Computed values

We ran r2SCAN+rVV10 on a free-standing (010) film of 6 cation layers cut from monoclinic (P21/c) Hf0.5Zr0.5O2 (Hf and Zr in alternate planes, with 1 HCl taken up on each face per 27 Å² cell) (remark: the same calculation in HSE06 missed its lab check; sensitive to the arrangement of H; the k-mesh can miss a band edge) and found that its ionisation potential from the bulk valence band maximum at the higher-vacuum-level face is 8.37 eV and its bulk-referenced IP of the surface with the lower vacuum energy is 8.33 eV.
We ran r2SCAN+rVV10//rev-vdW-DF2 on the decomposition NH$_{3}$* → NH$_{2}$* + H* over MnP-structured RhSi (011), Si termination, axes b < a < c (remark: the same calculation in rev-vdW-DF2 missed its lab check) and found that its forward activation barrier from the adsorbed reactant is 0.88 eV and its transition-state energy relative to the gas-phase reactant is -0.43 eV.
When a Zn atom (bonded to 5 O; to 4 O without the defect; 3.89 Å from the defect) at interstitial H (charge -1; as a hydroxyl; nearest metals Zn at 2.4 Å, Zn at 2.5 Å, In at 2.5 Å, In at 2.9 Å and In at 3.3 Å) in amorphous In-Ga-Zn oxide (In:Ga:Zn = 5:1:3) is calculated with DFT-r2SCAN (remark: such values missed their lab check; a learned potential made the glass; it may ionize in a larger cell; metals trap two of the electrons, and in HSE06 such forms are almost never as stable as charge +1; includes a lasting rearrangement of the glass; the sign means little, as η is near 1), the ⁶⁷Zn quadrupole coupling constant (C_Q) is -19.7 MHz and the asymmetry parameter η of the electric field gradient tensor is 0.91.
We ran rev-vdW-DF2 on the surface reaction CHCCH_ads → CHC_ads + CH_ads on RuAl(100), Al termination (remark: not checked against measurements) and found that its energy of reaction with all species adsorbed separately is 1.02 eV.
When the point defect As$_\text{O}$ in monoclinic HfO$_{2}$ (P2$_{1}$/c) (charge -1, on the O site with 3 Hf at 2.04 to 2.14 Å, atom: Hf with 6 O at 2.05 to 2.35 Å and 1 As at 2.44 Å, 2.4 Å from the defect) is calculated with r2SCAN ΔSCF (remark: such values missed their lab check, which had only other elements; the frozen core may make Hf's shifts 10 to 20% too large), the ΔBE(Hf 4f) vs. defect-free bulk is -0.97 eV, the initial-state contribution to the Hf 4f core-level shift relative to the perfect crystal is -0.55 eV and the final-state term of the Hf 4f CLS (referenced to the defect-free bulk) is -0.42 eV.
We ran harmonic transition-state theory on RPBE//rev-vdW-DF2 on the reaction MoO(CH3)Cl3* + H* → MoOCl3* + CH4* on Mo(321) (remark: only an estimate, as no saddle converged; further bonds break past the saddle) and found that its log10 of the forward rate constant in s⁻¹ at 200 °C, per site at unit coverages is 4.1, its log10 of the forward rate constant in s⁻¹ at 300 °C, per site at unit coverages is 5.8, its log10 of the forward rate constant in s⁻¹ at 400 °C, per site at unit coverages is 7.0 and its log10 of the reverse reaction rate per site in s⁻¹ at unit coverages and 300 °C is 1.6.
When N in place of one Si atom 2.5 Å below the Ni/Si-terminated NiSi(111) surface (axes b < a < c) is calculated with rev-vdW-DF2 (remark: this method missed its lab check on pure metals; metastable, as the impurity lies lower away from the site), the N-on-Si defect formation energy E$_{f}$ (chemical potentials: gas-phase NH$_{3}$ − 3/2 H$_{2}$ for N, elemental solid for Si) is 3.68 eV and the segregation energy E$_{seg}$ with respect to the same type of site at a depth of 4.9 Å (negative if this site is favoured) is -0.16 eV.
We ran ωB97M-V//ωB97X-D3(BJ) on the product complex of the gas-phase protolysis Ru(EtCp)(dmpd) + CH3OH → Ru(CH3O)(dmpd) + EtCpH (singlet; EtCpH: 1-ethylcyclopentadiene, dmpd: 2,4-dimethylpentadienyl) (remark: not checked against measurements) and found that its ΔH(298 K) relative to separated reactants is 131.4 kJ mol⁻¹.
We ran HSE06-D3(BJ)//r2SCAN+rVV10 on the reaction Si-H* + InMe3 → Si-InMe2* + CH4 (ligand exchange on a hydrogen-ended surface) on Si(100)-(2×1) with H-Si-Si-H surface dimers (periodic surface cell, 1.18 nm²) (remark: not checked against measurements) and found that its adsorption energy before reaction, E(adsorbed) − E(separated) is -0.60 eV, its E(separated products) − E(separated reactants) is -1.39 eV, its reaction energy excluding product desorption (separated reactants to adsorbed products) is -1.58 eV and its E$_{des}$ (product) is 0.19 eV.
When β-Ga$_{2}$O$_{3}$ (C2/m) with substitutional Hf_Ga at a concentration of 1.6×10²¹ cm⁻³ (4.17% of Ga sites) (periodically repeated neutral dopants, site with 6 O neighbors and point symmetry m, r2SCAN lattice constants of the pristine host, no SOC) is calculated with DFT-r2SCAN (remark: the same calculation in HSE06 missed its lab check), the Fermi level position above the VBM is 4.397 eV, the increase in the optical absorption threshold energy is 1.446 eV, the optical effective mass of the conduction electrons is 0.490 mₑ and the unscreened Drude plasma energy is 2.11 eV.
When the Vac$_\text{O}$–Vac$_\text{O}$ center in hexagonal La$_{2}$O$_{3}$ (P$\bar{3}$m1) (charge +1, spin 1/2, on the O site with 6 La at a mean 2.73 Å and the O site with 4 La at a mean 2.39 Å, about Cs symmetry, nucleus: O with 6 La at 2.59 to 2.82 Å, 2.59 Å from the atom with the most spin) is calculated with DFT-HSE06, the ¹⁷O Fermi contact term is -5.71 MHz, the ¹⁷O dipolar hyperfine coupling T (A∥ = a$_{iso}$ + 2T) is -1.00 MHz, the ¹⁷O NQCC is 0.58 MHz, the η$_{Q}$ is 0.10, the atomic spin population (Voronoi partitioning) is 0.007 electrons and the N$_{s}$↑ − N$_{s}$↓ in the atom's PAW sphere is 0.001 electrons.
We ran RPBE on Cl at the Σ5 (210)[001] symmetric tilt grain boundary in fcc Ir (one solute atom per 0.83 nm²) (remark: only its sign in r2SCAN was checked against measurements; the fracture surfaces are metastable) and found that its free-surface minus interface segregation energy per solute atom (Rice-Wang, negative = embrittling), with the most stable site on either fracture surface is -4.98 eV.